Computed values

crystal; symmetry; case; functional; remark; result
bixbyite In2O3; Ia-3; Co on In's site, in its lowest form at each charge; DD-r²SCAN; "its two charges lie on unlike sites or axes; not checked against measurements"; "acceptor ionization energy (0/-) 2.57 eV; pressure coefficient of the energy separation from the VBM up to the (0/-1) level 28 meV/GPa; linear pressure coefficient of E_CBM − ε(0/-1) 8 meV/GPa"
trigonal YOF; -; point defect Na_Y; DD-RSH-CAM; the host's gap may be too wide; "(0/2-) thermodynamic transition level above the valence band edge 3.12 eV; (0/2-) thermodynamic transition level below the conduction band edge 5.40 eV"
beta-Si3N4; -; point defect Zr_Si, M_tot = 1 μ_B at q = -1, M_tot = 0 μ_B at q = -2; HISS; this method missed its lab check; "(-/2-) thermodynamic transition level above the valence band edge 5.82 eV; (-/2-) thermodynamic transition level below the conduction band edge 0.80 eV"
N on O's site in amorphous In-Ga oxide (In:Ga = 3:1); -; at an O site originally bonded to Ga at 1.93 Å, Ga at 1.93 Å, In at 2.13 Å; HSE06 hybrid DFT; "a learned potential made the glass; not checked against measurements, and a related check on crystals missed; one site in one model"; (+/-) thermodynamic transition level above the valence band edge 1.90 eV
single-atom Se adsorbate on free-standing puckered GeSe monolayer; -; -; r²SCAN+rVV10; "one charge is never the lowest in HSE06 (negative U); an unsure charge correction; such values missed their lab check"; "(-/2-) thermodynamic transition level above the valence band edge 1.46 eV; (-/2-) thermodynamic transition level below the conduction band edge 0.14 eV; absolute (-1/-2) transition level (vacuum level = 0) -3.52 eV"
fluorite CaF2; -; point defect Hf_Ca; DD-RSH-CAM; "spin-orbit coupling matters here, and is left out; less sure for a partly filled d or f shell; the host's gap may be too wide"; "(2+/+) thermodynamic transition level above the valence band edge 9.80 eV; (2+/+) thermodynamic transition level below the conduction band edge 3.55 eV; (-/2-) thermodynamic transition level above the valence band edge 12.12 eV; (-/2-) thermodynamic transition level below the conduction band edge 1.22 eV; (2-/3-) thermodynamic transition level above the valence band edge 12.64 eV; (2-/3-) thermodynamic transition level below the conduction band edge 0.71 eV"
InGaZnO4; P2/m; point defect V_In, with an ordered cation distribution, In sublattice site surrounded by 6 O at 2.19 Å on average, net spin moment 1 μB when the charge is 0 and 2 μB when it is -1, in a metastable geometry when it is 0; HISS; "may be a broken-symmetry spin state; one charge is never the lowest (negative U); this method missed its lab check"; "acceptor ionization energy (0/-) 1.19 eV; (0/-) thermodynamic transition level below the conduction band edge 2.85 eV"
YAG (Y3Al5O12); Ia-3d; point defect Ta_i; G0W0@r²SCAN + r²SCAN relaxation energies; "a lower state may be missing; spin-orbit coupling matters here, and is left out; less sure for a partly filled d or f shell; an unsure finite-size correction; the host's gap may be too narrow; not converged with the cell's size; not checked against measurements"; "(5+/4+) thermodynamic transition level above the valence band edge 3.37 eV; (4+/3+) thermodynamic transition level above the valence band edge 4.38 eV; (3+/2+) thermodynamic transition level above the valence band edge 5.04 eV"
HfO2; Pca21; C on O's site next to F on O's site, in its lowest form at each charge; HSE06 hybrid DFT; "its two charges lie on unlike sites or axes; not checked against measurements"; "(+/-) thermodynamic transition level above the valence band edge 2.92 eV; pressure coefficient of the energy separation from the VBM up to the (+1/-1) level 0 meV/GPa; linear pressure coefficient of E_CBM − ε(+1/-1) 8 meV/GPa"
2H-WSe2; P6_3/mmc; point defect Sb_W; G0W0@r²SCAN + r²SCAN+rVV10 relaxation energies; "a charge may not be stable; not converged with the cell's size; not checked against measurements"; (-/2-) thermodynamic transition level above the valence band edge 1.37 eV
bromellite (BeO); -; point defect Mo_i; HSE06 hybrid DFT; "a lower state may be missing; less sure for a partly filled d or f shell; the host's gap may be too narrow; the guest may have taken a host atom's site; this method missed its lab check"; "(4+/3+) thermodynamic transition level above the valence band edge 1.32 eV; (4+/3+) thermodynamic transition level below the conduction band edge 8.25 eV"
GeSi3; P-4m2; F on Ge's site, an ordered alloy; r²SCAN with HSE06 band edges; this method missed its lab check; "(+/0) thermodynamic transition level above the valence band edge 0.30 eV; donor ionization energy (+/0) 0.62 eV"